Task: estimate the r²SCAN ΔSCF result for an In atom (neighbours O at 2.12, 2.14, 2.21 and 2.31 Å; H at 1.80 Å; nearest metal In at 3.14 Å; 1.8 Å from the defect) at an O vacancy holding one H (charge -1; as H on metal; the missing O was bonded to 2 In and 2 Zn; nearest metals In at 2.0 Å, Zn at 2.0 Å, In at 2.5 Å, Zn at 2.8 Å and Ga at 3.6 Å) in non-crystalline InGaZnO4 (remark: not checked against measurements; a learned potential made the glass; it may ionize in a larger cell; metals trap two of the electrons, and in HSE06 such forms are almost never as stable as charge +1; without the cell's charged background, about 0.2 eV higher per unit of positive charge).
Answer: In 3d XPS binding energy shift vs. the mean over In atoms in the defect-free film 0.34 eV